Calculated properties

PET-OMat-S (machine-learned potential) predicts that rhombohedral ordered Mg0.2Cd0.6Zn0.2Te (R3m, rhombohedral) has a shear modulus (Hill average) of 13.38 GPa, a Young's modulus (Hill average) of 35.64 GPa, an elastic constant C11 of 55.61 GPa, an elastic constant C12 of 25.80 GPa, an elastic constant C13 of 22.65 GPa and an elastic constant C33 of 63.74 GPa.
GGA-PBEsol predicts that CsTaOBr4 (C2) has a shear modulus (Hill average) of 8.32 GPa, a Young's modulus (Hill average) of 20.06 GPa, a highest zone-centre vibration of the computed cell of 533.9 cm⁻¹, a Poisson's ratio (Hill average) of 0.205, a longitudinal speed of sound in a polycrystal of 2.086 km/s and a transverse speed of sound in a polycrystal of 1.270 km/s.
Stillinger-Weber (force field) gives trigonal Cd5HgS3Se3 (P3m1, trigonal) a shear modulus (Hill average) of 33.05 GPa, a Young's modulus (Hill average) of 83.39 GPa, an elastic constant C11 of 105.4 GPa, an elastic constant C12 of 36.39 GPa, an elastic constant C13 of 32.98 GPa and an elastic constant C33 of 108.9 GPa.
PET-MAD-S 1.6 (machine-learned potential) gives Ga6AlSb7 (R3m) a shear modulus (Hill average) of 27.72 GPa, a Young's modulus (Hill average) of 70.01 GPa, an elastic constant C11 of 92.20 GPa, an elastic constant C12 of 30.85 GPa, an elastic constant C13 of 24.60 GPa and an elastic constant C33 of 98.22 GPa.
MACE-MPA-0 (machine-learned potential) predicts that trigonal barium zirconium aluminum oxide (Ba3ZrAl2O9) (P-3m1, trigonal) has a shear modulus (Hill average) of 64.53 GPa, a Young's modulus (Hill average) of 166.5 GPa, an elastic constant C11 of 223.3 GPa, an elastic constant C12 of 90.12 GPa, an elastic constant C13 of 83.59 GPa and an elastic constant C33 of 227.8 GPa.
PET-OMat-S (machine-learned potential) predicts that tetragonal Sm-Zn-Al compound Sm2ZnAl (P4/mmm, tetragonal) has a shear modulus (Hill average) of 26.64 GPa, a Young's modulus (Hill average) of 68.75 GPa, an elastic constant C11 of 72.30 GPa, an elastic constant C12 of 42.31 GPa, an elastic constant C13 of 48.58 GPa and an elastic constant C33 of 69.11 GPa.
SevenNet-0+D3(BJ) (machine-learned potential) predicts that BaMgSe2O6 (R-3) has a shear modulus (Hill average) of 23.76 GPa, a Young's modulus (Hill average) of 62.68 GPa, an elastic constant C11 of 126.9 GPa, an elastic constant C12 of 51.52 GPa, an elastic constant C13 of 30.71 GPa and an elastic constant C33 of 70.30 GPa.
HISS gives MoZnAl2 (I-4m2) a shear modulus (Hill average) of 120.4 GPa, a Young's modulus (Hill average) of 287.7 GPa, an elastic constant C11 of 282.2 GPa, an elastic constant C12 of 134.8 GPa, an elastic constant C13 of 64.10 GPa and an elastic constant C33 of 324.1 GPa.
SevenNet-l3i5 (machine-learned potential) predicts that Cs2Mn4Se3S (Amm2) (remark: not the ground state; doubtful: it relaxed to a cell whose proportions differ from the given one's by over 8%) has a shear modulus (Hill average) of 13.84 GPa, a Young's modulus (Hill average) of 34.61 GPa, a Poisson's ratio (Hill average) of 0.251, a longitudinal speed of sound in a polycrystal of 2.866 km/s, a transverse speed of sound in a polycrystal of 1.653 km/s and an elastic Debye temperature of 187.5 K.
MACE-MPA-0 (machine-learned potential) predicts that trigonal titanium niobium molybdenum carbide (TiNb3Mo2C3) (P3m1, trigonal) has a shear modulus (Hill average) of 75.95 GPa, a Young's modulus (Hill average) of 205.7 GPa, an elastic constant C11 of 398.5 GPa, an elastic constant C12 of 162.7 GPa, an elastic constant C13 of 146.6 GPa and an elastic constant C33 of 403.2 GPa.
GGA-PBEsol predicts that InPO4 (I-4) has a shear modulus (Hill average) of 8.71 GPa, a Young's modulus (Hill average) of 22.36 GPa, an elastic constant C11 of 34.92 GPa, an elastic constant C12 of 0.46 GPa and an elastic constant C13 of 15.20 GPa.
SevenNet-0 (machine-learned potential) predicts that NbAgCu4 (F-43m) has a shear modulus (Hill average) of 45.11 GPa, a Young's modulus (Hill average) of 122.9 GPa, an elastic constant C11 of 194.6 GPa, an elastic constant C12 of 125.8 GPa, an elastic constant C44 of 54.04 GPa and a Poisson's ratio (Hill average) of 0.362.
PET-OMAD-S (machine-learned potential) gives rhombohedral Pd-Al compound PdAl (R-3m, rhombohedral) a shear modulus (Hill average) of 53.38 GPa, a Young's modulus (Hill average) of 143.5 GPa, an elastic constant C11 of 190.7 GPa, an elastic constant C12 of 134.9 GPa, an elastic constant C44 of 82.27 GPa and a highest zone-centre vibration of the computed cell of 274.8 cm⁻¹.
PET-OMAD-S (machine-learned potential) predicts that orthorhombic indium gallium aluminum arsenide (In3GaAl2As6) (Pmm2, orthorhombic) has a shear modulus (Hill average) of 28.69 GPa, a Young's modulus (Hill average) of 74.15 GPa, a Poisson's ratio (Hill average) of 0.292, a Vickers hardness (empirical estimate) of 4.332 GPa, a longitudinal speed of sound in a polycrystal of 4.422 km/s and a transverse speed of sound in a polycrystal of 2.396 km/s.
SevenNet-0 (machine-learned potential) gives hexagonal copper gallium germanide (Cu6GaGe) (P-6m2, hexagonal) a shear modulus (Hill average) of 17.06 GPa, a Young's modulus (Hill average) of 48.73 GPa, an elastic constant C11 of 134.5 GPa, an elastic constant C12 of 95.80 GPa, an elastic constant C13 of 100.8 GPa and an elastic constant C33 of 161.1 GPa.
PET-OMat-S (machine-learned potential) gives Co3Ag2Al (C2/m) a shear modulus (Hill average) of 41.22 GPa, a Young's modulus (Hill average) of 111.8 GPa, a Poisson's ratio (Hill average) of 0.356, a longitudinal speed of sound in a polycrystal of 4.681 km/s, a transverse speed of sound in a polycrystal of 2.212 km/s and an elastic Debye temperature of 309.1 K.
GGA-PBEsol predicts that monoclinic ordered PbS0.5Se0.5 (C2/m, monoclinic) has a shear modulus (Hill average) of 31.18 GPa, a Young's modulus (Hill average) of 79.01 GPa, a Poisson's ratio (Hill average) of 0.267, a longitudinal speed of sound in a polycrystal of 3.486 km/s and a transverse speed of sound in a polycrystal of 1.966 km/s.
GGA-PBEsol predicts that BaPdO3 (C2/m) has a shear modulus (Hill average) of 31.13 GPa, a Young's modulus (Hill average) of 82.97 GPa, a Poisson's ratio (Hill average) of 0.333, a longitudinal speed of sound in a polycrystal of 4.330 km/s and a transverse speed of sound in a polycrystal of 2.167 km/s.
MACE-MPA-0 (machine-learned potential) predicts that Cd2Mg3ZnO6 (P1) has a shear modulus (Hill average) of 33.69 GPa, a Young's modulus (Hill average) of 90.69 GPa, a Poisson's ratio (Hill average) of 0.346, a longitudinal speed of sound in a polycrystal of 5.544 km/s, a transverse speed of sound in a polycrystal of 2.691 km/s and an elastic Debye temperature of 376.6 K.
GGA-PBEsol gives LaSc2In3N6 (P3m1) a shear modulus (Hill average) of 88.77 GPa, a Young's modulus (Hill average) of 227.6 GPa, an elastic constant C11 of 305.5 GPa, an elastic constant C12 of 112.9 GPa and an elastic constant C13 of 99.62 GPa.
PET-MAD-S 1.6+D3(BJ) (machine-learned potential) predicts that Sc3Y2GaN6 (P-6m2) has a shear modulus (Hill average) of 60.14 GPa, a Young's modulus (Hill average) of 158.3 GPa and a Poisson's ratio (Hill average) of 0.317.
GGA-PBEsol gives rhombohedral NaGeSb (R3m, rhombohedral) a shear modulus (Hill average) of 16.90 GPa, a Young's modulus (Hill average) of 42.68 GPa, an elastic constant C11 of 69.37 GPa, an elastic constant C12 of 17.18 GPa, an elastic constant C13 of 17.08 GPa and an elastic constant C33 of 38.48 GPa.
MACE-MPA-0 (machine-learned potential) predicts that RhNi2Co3 (P4/mmm) has a shear modulus (Hill average) of 115.7 GPa, a Young's modulus (Hill average) of 294.3 GPa, an elastic constant C11 of 381.1 GPa, an elastic constant C12 of 98.71 GPa, an elastic constant C13 of 163.7 GPa and an elastic constant C33 of 321.1 GPa.
PET-OMat-S (machine-learned potential) gives Ti2VC3 (Immm) a shear modulus (Hill average) of 181.9 GPa, a Young's modulus (Hill average) of 443.9 GPa, a Poisson's ratio (Hill average) of 0.220, a longitudinal speed of sound in a polycrystal of 9.892 km/s, a transverse speed of sound in a polycrystal of 5.925 km/s and an elastic Debye temperature of 913.3 K.
PET-OMAD-S (machine-learned potential) predicts that epsilon-FeSi-type nickel monosilicide has a shear modulus (Hill average) of 40.57 GPa, a Young's modulus (Hill average) of 113.3 GPa, an elastic constant C11 of 223.5 GPa, an elastic constant C12 of 161.5 GPa, an elastic constant C44 of 48.56 GPa and a Poisson's ratio (Hill average) of 0.396. Experiment gives NiSi (Pnma) a Young's modulus of 132 GPa (average in polycrystalline thin film).
PET-OMat-S (machine-learned potential) gives tetragonal molybdenum ruthenium rhodium silicide (MoRuRhSi) (I4/mmm, tetragonal) a shear modulus (Hill average) of 137.4 GPa, a Young's modulus (Hill average) of 348.7 GPa, a highest zone-centre vibration of the computed cell of 364.9 cm⁻¹, a Poisson's ratio (Hill average) of 0.269, a longitudinal speed of sound in a polycrystal of 6.610 km/s and a transverse speed of sound in a polycrystal of 3.718 km/s.
PET-OMat-S (machine-learned potential) predicts that tetragonal ordered Ta0.5Nb0.5CoSi0.75Ge0.25 (I-42m, tetragonal) has a shear modulus (Hill average) of 95.65 GPa, a Young's modulus (Hill average) of 246.9 GPa, a highest zone-centre vibration of the computed cell of 350.8 cm⁻¹, an energy of mixing from TaNbCo2Si2 and TaNbCo2Ge2 in the P-4m2 structure of -0.693 meV/atom, a Poisson's ratio (Hill average) of 0.291 and a longitudinal speed of sound in a polycrystal of 6.131 km/s.
MACE-MPA-0 (machine-learned potential) predicts that triclinic ordered LiCdBr0.5Cl2.5 (P1, triclinic) has a shear modulus (Hill average) of 12.09 GPa, a Young's modulus (Hill average) of 31.97 GPa, a Poisson's ratio (Hill average) of 0.323, a longitudinal speed of sound in a polycrystal of 3.605 km/s, a transverse speed of sound in a polycrystal of 1.845 km/s and an elastic Debye temperature of 215.8 K.
PET-OMat-S (machine-learned potential) gives TlCuAgInCl6 (R3) a shear modulus (Hill average) of 4.84 GPa, a Young's modulus (Hill average) of 13.08 GPa, a highest zone-centre vibration of the computed cell of 255.3 cm⁻¹, a Poisson's ratio (Hill average) of 0.349, a longitudinal speed of sound in a polycrystal of 2.301 km/s and a transverse speed of sound in a polycrystal of 1.107 km/s.
PET-MAD-S 1.6 (machine-learned potential) predicts that hexagonal AlHf4PC2 (P-6m2, hexagonal) has a shear modulus (Hill average) of 120.7 GPa, a Young's modulus (Hill average) of 285.9 GPa, an elastic constant C11 of 292.2 GPa, an elastic constant C12 of 68.34 GPa, an elastic constant C13 of 82.24 GPa and an elastic constant C33 of 312.1 GPa.
GFN1-xTB (tight binding) predicts that orthorhombic ordered Ga0.5Al0.5As0.75Sb0.25 (Cmm2, orthorhombic) has a shear modulus (Hill average) of 23.94 GPa, a Young's modulus (Hill average) of 63.41 GPa, a Poisson's ratio (Hill average) of 0.324, a Vickers hardness (empirical estimate) of 3.615 GPa, a longitudinal speed of sound in a polycrystal of 4.432 km/s and a transverse speed of sound in a polycrystal of 2.260 km/s.
GGA-PBEsol predicts that orthorhombic cadmium zirconium oxide (Cd2ZrO4) (Pbam, orthorhombic) has a shear modulus (Hill average) of 43.32 GPa, a Young's modulus (Hill average) of 116.1 GPa, a Poisson's ratio (Hill average) of 0.340, a longitudinal speed of sound in a polycrystal of 5.063 km/s and a transverse speed of sound in a polycrystal of 2.493 km/s.